1. a-In-Ga-O (cation ratio In:Ga = 3:1), Ga atom (bonded to 4 O at 1.78 to 1.88 Å), quenched structure 3, no defects: LAK on r2SCAN geometries (remark: such values missed their lab check; a learned potential made the glass; the sign means little, as η is near 1) C_Q(⁷¹Ga) 18.4 MHz
2. 4H-carborundum, ($\mathrm{Ti_{Si}}$ + $\mathrm{Vac_{C}}$) complex, 4H polytype, charge +1, spin 1/2, on the hexagonal site of C and the quasi-cubic site of Si, about Cs symmetry, nucleus: Si with 4 C at 1.89 to 1.91 Å, 3.37 Å from the atom with the most spin: DD-PBE0 on HSE06 geometries integrated spin magnetization in the atom's Voronoi volume 0.004 electrons